{"compound": "TiZrC2", "space_group": "P-3m1", "system": "with the lattice vectors of ZrTiN2", "method": "r2SCAN-L", "density of states N(E) averaged over approximately EF ± 0.2 eV [states/eV per atom]": 0.161}
{"compound": "CuPt6Sb", "space_group": "Fm-3m", "method": "optB88-vdW", "remark": "doubtful: the average over energy may be far from the value at the Fermi level itself, and can even change the other way", "density of states N(E) averaged over approximately EF ± 0.2 eV [states/eV per atom]": 0.741}
{"compound": "CuAu5", "space_group": "Pmmm", "method": "r2SCAN+D4+SOC", "density of states N(E) averaged over approximately EF ± 0.2 eV [states/eV per atom]": 0.276}
{"compound": "Zn2Ti6C", "space_group": "P-62m", "method": "GAM", "density of states N(E) averaged over approximately EF ± 0.2 eV [states/eV per atom]": 1.252}
{"compound": "Nb2S", "space_group": "P4/nmm", "system": "uniaxial [110] strain of +3%", "method": "rVV10", "density of states N(E) averaged over approximately EF ± 0.2 eV [states/eV per atom]": 0.669, "strain energy per atom [meV per atom]": 10.76, "σ (uniaxial, tension positive) [GPa]": 6.523}
{"compound": "ZrAuIn2", "space_group": "P4/mmm", "method": "rev-vdW-DF2", "density of states N(E) averaged over approximately EF ± 0.2 eV [states/eV per atom]": 0.417, "⟨vF⟩ [10⁵ m/s]": 5.778}
{"compound": "MoTa4Nb", "space_group": "P3m1", "method": "LDA+SOC", "density of states N(E) averaged over approximately EF ± 0.2 eV [states/eV per atom]": 1.189}
{"compound": "InPd2Au2", "space_group": "C2/m", "system": "with the lattice vectors of Au2Cu2In", "method": "r2SCAN", "density of states N(E) averaged over approximately EF ± 0.2 eV [states/eV per atom]": 0.325, "ρ0λ averaged over transport directions [10⁻¹⁶ Ω m²]": 8.817}
{"compound": "cubic SnRuMn2", "space_group": "F-43m", "method": "r2SCAN+rVV10", "density of states N(E) averaged over approximately EF ± 0.2 eV [states/eV per atom]": 0.307, "⟨vF⟩ [10⁵ m/s]": 5.044, "DOS spin polarization near EF [%]": 72.99, "largest atomic spin magnetic moment [μ_B]": 3.992}
{"compound": "Ga2Rh3Ba", "space_group": "P6/mmm", "method": "HSE06", "remark": "doubtful: differences from other cells or methods may come from unequal k-meshes, smearings or other settings", "density of states N(E) averaged over approximately EF ± 0.2 eV [states/eV per atom]": 0.293}
{"compound": "Zn2HfSb", "space_group": "I-4m2", "method": "LDA", "density of states N(E) averaged over approximately EF ± 0.2 eV [states/eV per atom]": 0.354, "⟨vF⟩ [10⁵ m/s]": 5.621}
{"compound": "GaCuZr4", "space_group": "I422", "method": "LDA", "density of states N(E) averaged over approximately EF ± 0.2 eV [states/eV per atom]": 1.068}
{"compound": "Si4GePt3", "space_group": "R3", "method": "LAK", "density of states N(E) averaged over approximately EF ± 0.2 eV [states/eV per atom]": 0.221}
{"compound": "SnGe3", "space_group": "P-4m2", "system": "(001) plane strained biaxially by -0.5%", "method": "MN15-L", "density of states N(E) averaged over approximately EF ± 0.2 eV [states/eV per atom]": 0.015}
{"compound": "Ti4TaIr3", "space_group": "I4/mmm", "method": "LDA", "density of states N(E) averaged over approximately EF ± 0.2 eV [states/eV per atom]": 0.485}
{"compound": "FeTi3", "space_group": "Immm", "method": "PBEsol", "density of states N(E) averaged over approximately EF ± 0.2 eV [states/eV per atom]": 1.079, "⟨vF⟩ [10⁵ m/s]": 2.420, "VRH shear modulus G [GPa]": 69.62, "VRH-averaged elastic modulus E [GPa]": 180.5, "VRH Poisson's ratio": 0.296, "polycrystalline longitudinal sound velocity [km s⁻¹]": 6.464}
{"compound": "MoTaSSe3", "space_group": "P3m1", "method": "HSE06+D3(BJ)", "density of states N(E) averaged over approximately EF ± 0.2 eV [states/eV per atom]": 0.340}
{"compound": "Fe5SiAs", "space_group": "P4/mmm", "system": "(001) plane strained biaxially by -2%", "method": "PBEsol+SOC", "density of states N(E) averaged over approximately EF ± 0.2 eV [states/eV per atom]": 1.085, "largest atomic spin magnetic moment [μ_B]": 2.109, "maximum on-site orbital magnetic moment (absolute value) [μ_B]": 0.056}
{"compound": "NiAs-type ScTe", "method": "OFR2", "density of states N(E) averaged over approximately EF ± 0.2 eV [states/eV per atom]": 0.781}
{"compound": "Al2Hf3B4", "space_group": "R32", "method": "WC", "density of states N(E) averaged over approximately EF ± 0.2 eV [states/eV per atom]": 0.134}
{"compound": "SnCuHf", "space_group": "F-43m", "system": "with the lattice vectors of HfIrSn", "method": "vdW-DF3-opt1", "density of states N(E) averaged over approximately EF ± 0.2 eV [states/eV per atom]": 0.557, "⟨vF⟩ [10⁵ m/s]": 5.226}
{"compound": "Al4PtSi", "space_group": "P4/mmm", "method": "HSE12s", "density of states N(E) averaged over approximately EF ± 0.2 eV [states/eV per atom]": 0.211, "VRH shear modulus G [GPa]": 62.25, "VRH-averaged elastic modulus E [GPa]": 158.0, "elastic tensor component C11 [GPa]": 194.9, "elastic tensor component C12 [GPa]": 74.48, "elastic tensor component C13 [GPa]": 80.85}
{"compound": "Ru3CuAl4", "space_group": "P4/mmm", "method": "r2SCAN", "density of states N(E) averaged over approximately EF ± 0.2 eV [states/eV per atom]": 0.329}
{"compound": "SnMoW", "space_group": "I4/mmm", "system": "(001) plane strained biaxially by +0.5%", "method": "r2SCAN", "density of states N(E) averaged over approximately EF ± 0.2 eV [states/eV per atom]": 0.302, "strain energy per atom [meV per atom]": 0.975, "mean in-plane stress (negative in compression) [GPa]": 1.705}
{"compound": "ZnAl2B6", "space_group": "P6/mmm", "system": "on the lattice of MgAl2B6", "method": "HSE12s+SOC", "density of states N(E) averaged over approximately EF ± 0.2 eV [states/eV per atom]": 0.082}
{"compound": "ZrHfCSe", "space_group": "R3m", "system": "with the lattice vectors of HfZrCS", "method": "r2SCAN", "density of states N(E) averaged over approximately EF ± 0.2 eV [states/eV per atom]": 0.093}
{"compound": "Nb2PdS6", "space_group": "C2/m", "method": "vdW-DF3-opt2", "density of states N(E) averaged over approximately EF ± 0.2 eV [states/eV per atom]": 0.170}
{"compound": "WNb4", "space_group": "I4/m", "system": "(001) plane strained biaxially by +1.5%", "method": "r2SCAN", "density of states N(E) averaged over approximately EF ± 0.2 eV [states/eV per atom]": 1.136, "strain energy per atom [meV per atom]": 5.091, "mean in-plane stress (negative in compression) [GPa]": 2.795}
{"compound": "Sr2IrGe", "space_group": "R3m", "system": "on the lattice of Sr2NiGe", "method": "r2SCAN", "density of states N(E) averaged over approximately EF ± 0.2 eV [states/eV per atom]": 0.781, "⟨vF⟩ [10⁵ m/s]": 4.234, "direction-averaged ωp [eV]": 4.253, "Drude ħω_p (ab-plane component) [eV]": 4.959, "ρ0λ averaged over transport directions [10⁻¹⁶ Ω m²]": 15.92, "ρλ perpendicular to the c-axis [10⁻¹⁶ Ω m²]": 12.08}
{"compound": "Ti3Zn2Ge", "space_group": "P4/mmm", "method": "HSE06", "density of states N(E) averaged over approximately EF ± 0.2 eV [states/eV per atom]": 0.501, "DOS spin polarization near EF [%]": -1.82, "largest atomic spin magnetic moment [μ_B]": 0.930}
{"compound": "BaZnAgSnGe", "space_group": "Imm2", "method": "r2SCAN", "density of states N(E) averaged over approximately EF ± 0.2 eV [states/eV per atom]": 0.295}
{"compound": "Rh4Pt3Ir", "space_group": "R-3m", "system": "at p = 4.5 GPa", "method": "PBEsol", "density of states N(E) averaged over approximately EF ± 0.2 eV [states/eV per atom]": 1.461}